Calculated properties

According to rev-vdW-DF2, Ti8C5 (R-3m, No. 166) has a V/N of 12.3 Å3/atom.